Crystal, Space group, Case, Functional, Result, experiment
3R-NbS2, R3m, -, PBE+D3(BJ), lattice constant a 3.301 Å; lattice constant c 17.66 Å; density 4.694 g/cm³; mean distance to the nearest neighbour 2.464 Å, "a = 3.34, c = 17.86 Å, density = 4.4 g/cm³ (rhombohedral, 298 K)"
ordered GaAs0.4Sb0.6, #160, uniaxially strained by -3% along [0001], DFT (PBE), lattice constant a 4.299 Å; lattice constant c 50.63 Å; density 5.310 g/cm³; mean distance to the nearest neighbour 2.558 Å; shortest distance from As to its first shell of neighbours 2.453 Å; longest distance from As to its first shell of neighbours 2.575 Å, -
CrGeTe3, -, sheet, DFT (PBEsol), lattice constant a 6.788 Å; mean distance to the nearest neighbour 2.584 Å; height between the outermost atoms 3.401 Å; shortest distance from Te to its first shell of neighbours 2.600 Å; longest distance from Te to its first shell of neighbours 2.728 Å, -
ordered Ge0.75Si0.25O2, #10, ε_biax = +1.6% in the (010) plane, DFT (PBEsol), lattice constant a 4.444 Å; lattice constant b 2.818 Å; lattice constant c 8.911 Å; density 5.564 g/cm³; mean distance to the nearest neighbour 1.851 Å; shortest distance from O to its first shell of neighbours 1.819 Å, -
Ba2LaAg3O6, #123, -, DFT (PBEsol), lattice constant a 4.093 Å; lattice constant c 12.35 Å; density 6.689 g/cm³; mean distance to the nearest neighbour 2.229 Å; shortest distance from Ba to its first shell of neighbours 2.932 Å; longest distance from Ba to its first shell of neighbours 2.992 Å, -
NbSSe, P-3m1, -, rev-vdW-DF2, lattice constant a 3.389 Å; lattice constant c 12.23 Å; density 5.566 g/cm³; mean distance to the nearest neighbour 2.519 Å, -
ordered PbS0.4Se0.6, #71, at p = 0.5 GPa, DFT (PBEsol), lattice constant a 4.239 Å; lattice constant b 6.003 Å; lattice constant c 21.20 Å; density 8.230 g/cm³; mean distance to the nearest neighbour 2.977 Å; mean distance from the Pb site to its 6 nearest neighbours 3.000 Å, -
Mo3CrN4, #164, "P3m1 configuration, 12% heteroatomic pairs", DFT (PBEsol), lattice constant a 2.800 Å; lattice constant c 10.99 Å; density 8.810 g/cm³; mean distance to the nearest neighbour 2.106 Å, -
ordered Hf0.5Ti1.5N, #38, uniaxially strained by +0.5% along [010], DFT (PBEsol), lattice constant a 3.062 Å; lattice constant b 6.985 Å; lattice constant c 7.203 Å; density 7.547 g/cm³; mean distance to the nearest neighbour 2.089 Å; shortest distance from N to its first shell of neighbours 2.068 Å, -
In2GaAl3N6, Cm, -1.5% biaxial strain in the (001) plane, DFT (PBEsol), lattice constant a 11.85 Å; lattice constant b 3.196 Å; lattice constant c 7.801 Å; density 5.393 g/cm³; mean distance to the nearest neighbour 1.932 Å; shortest distance from N to its first shell of neighbours 1.863 Å, -
Sn5ZnO6, Pmm2, +1% uniaxial strain along [010], r²SCAN+D3(BJ), lattice constant a 3.763 Å; lattice constant b 11.54 Å; lattice constant c 4.735 Å; density 6.095 g/cm³; mean distance to the nearest neighbour 2.138 Å; shortest distance from Zn to its first shell of neighbours 1.970 Å, -
ordered Cd0.5Zn0.5SiO3, #146, ε_biax = +3% in the (0001) plane, r2SCAN meta-GGA, lattice constant a 4.976 Å; lattice constant c 14.29 Å; density 5.363 g/cm³; mean distance to the nearest neighbour 1.866 Å; shortest distance from Si to its first shell of neighbours 1.780 Å; longest distance from Si to its first shell of neighbours 1.892 Å, -